{"formula": "La3BiTe3", "sg": "R-3, rhombohedral", "case": "hole carriers", "xc": "r²SCAN + SOC", "remark": "The undoped crystal's own electrons and holes change the coefficient by 10 μV/K or more up to 10¹⁹ per cm³ at 600 K and up to 10²⁰ at 900 K, and the second set's often at heavier doping and lower temperature too. Those values, of which some even have their sign reversed, hang on the gap, and on giving electrons and holes the same relaxation time. r2SCAN usually makes a gap too narrow. HSE06 gives these bands a gap of 0.49 eV", "absolute Seebeck coefficient S(T = 600 K) at doping level N = 1e+18 cm⁻³ [μV/K]": 24, "absolute Seebeck coefficient S(T = 600 K) at doping level N = 1e+19 cm⁻³ [μV/K]": 340, "absolute Seebeck coefficient S(T = 600 K) at doping level N = 1e+20 cm⁻³ [μV/K]": 211, "absolute Seebeck coefficient S(T = 600 K) at doping level N = 1e+21 cm⁻³ [μV/K]": 55}
{"formula": "AgZn2AlSe4", "sg": "I-42m", "case": "holes", "xc": "HSE06 + SOC", "absolute Seebeck coefficient S(T = 900 K) at doping level N = 1e+18 cm⁻³ [μV/K]": 723, "absolute Seebeck coefficient S(T = 900 K) at doping level N = 1e+19 cm⁻³ [μV/K]": 525, "absolute Seebeck coefficient S(T = 900 K) at doping level N = 1e+20 cm⁻³ [μV/K]": 331, "absolute Seebeck coefficient S(T = 900 K) at doping level N = 1e+21 cm⁻³ [μV/K]": 163}
{"formula": "BaMo2(P2O7)2", "sg": "C2/c", "xc": "r²SCAN+U", "average frequency weighted by the Ba partial VDOS [1/cm]": 79, "average frequency weighted by the Mo partial VDOS [1/cm]": 228, "average frequency weighted by the P partial VDOS [1/cm]": 646, "average frequency weighted by the O partial VDOS [1/cm]": 521}
{"formula": "CsNdS2", "sg": "R-3m", "case": "at 300 K", "xc": "r²SCAN+rVV10", "lattice thermal conductivity along the a axis within a single 100 nm grain [W/m·K]": 2.9, "intragranular κ_lat along the b axis (grain size 100 nm) [W/m·K]": 2.9, "intragrain lattice thermal conductivity along c for a grain size of 100 nm [W/m·K]": 1.6}
{"formula": "m-lanthanum orthovanadate", "case": "at 300 K", "xc": "DFT-r2SCAN", "κ_lat [W/m·K]": 2.3, "κ_lat without phonon-isotope scattering [W/m·K]": 2.3, "lattice thermal conductivity at a grain size of 100 nm [W/m·K]": 1.9, "lattice heat diffusivity [mm²/s]": 1.0, "volumetric heat capacity at constant volume [MJ/(m³ K)]": 2.24, "anharmonic phonon line width in % of frequency (heat-capacity-weighted average)": 3.0}
{"formula": "Na6CoSe4", "sg": "P6_3mc, hexagonal", "xc": "DFT-r2SCAN", "1D u_rms(Na) at 298 K [angstrom]": 0.158, "1D u_rms(Co) at 298 K [angstrom]": 0.115, "1D u_rms(Se) at 298 K [angstrom]": 0.126}
{"formula": "CsLaP4O12", "sg": "P2_1, monoclinic", "xc": "DFT-r2SCAN", "refractive index for polarisation parallel to the b-axis": 1.556, "refractive index for light polarized at θ = 6° from z and φ = 0° from x": 1.557, "refractive index for light polarized at θ = 84° from z and φ = 180° from x": 1.563}
{"formula": "Ti5Se4", "sg": "I4/m, tetragonal", "xc": "DFT-r2SCAN", "high-frequency edge of the phonon DOS [1/cm]": 311, "average phonon frequency [1/cm]": 196, "Debye temperature from the mean phonon frequency [K]": 375, "maximum phonon gap [1/cm]": 8, "ZPVE [meV/atom]": 36.4, "cv at 298 K [J/g·K]": 0.373}
{"formula": "Ca2Pt3ZnSi4", "sg": "P-4m2, tetragonal", "xc": "DFT-r2SCAN", "Drude plasma frequency [eV]": 5.3, "rms electron speed at EF [×10⁶ m/s]": 0.72, "spin-summed density of states at the Fermi energy [per eV per atom]": 0.36, "electron-phonon interaction constant λel-ph": 0.56, "transport electron-phonon coupling constant": 0.58, "phonon energy at which the cumulative transport electron-phonon coupling reaches half its total [meV]": 10}
{"formula": "Zr3RhIrIn3", "sg": "P-6, hexagonal", "xc": "DFT-r2SCAN", "ħω_p,a [eV]": 2.4, "ħω_p,c [eV]": 4.9}
{"formula": "Ag2HgSiTe2Se2", "sg": "C2, monoclinic", "case": "hole carriers", "xc": "HSE06 + SOC", "absolute Seebeck coefficient S(T = 900 K) at doping level N = 1e+18 cm⁻³ [μV/K]": 591, "absolute Seebeck coefficient S(T = 900 K) at doping level N = 1e+19 cm⁻³ [μV/K]": 479, "absolute Seebeck coefficient S(T = 900 K) at doping level N = 1e+20 cm⁻³ [μV/K]": 294, "absolute Seebeck coefficient S(T = 900 K) at doping level N = 1e+21 cm⁻³ [μV/K]": 137}
{"formula": "Y2CSe", "sg": "R3m, rhombohedral", "xc": "DFT-r2SCAN", "cv at 298 K [J/g·K]": 0.333}
{"formula": "Sr3Al2N4", "sg": "Pnna", "case": "at 300 K", "xc": "DFT-r2SCAN", "wavenumber below which modes carry 50% of the heat in a polycrystal with 100 nm grains [1/cm]": 108, "wavenumber below which modes carry 90% of the heat in a polycrystal with 100 nm grains [1/cm]": 438}
{"formula": "AgMg2AlS4", "sg": "I-42m, tetragonal", "xc": "DFT-r2SCAN", "max. EO coefficient rij [pm/V]": 0.66, "maximum electro-optic figure of merit n³r [pm/V]": 6.29, "max. EO figure of merit n³r/εr (εr parallel to the field) [pm/V]": 0.93}
{"formula": "YBi2O4I", "sg": "P4/mmm, tetragonal", "xc": "DFT-r2SCAN", "formation energy from the elements [eV/atom]": -2.09}
{"formula": "RhSbS", "sg": "P2_13, cubic", "case": "at 600 K", "xc": "DFT-r2SCAN", "frequency ω at which the normalized cumulative κL reaches 50% [1/cm]": 63, "frequency ω at which the normalized cumulative κL reaches 90% [1/cm]": 122}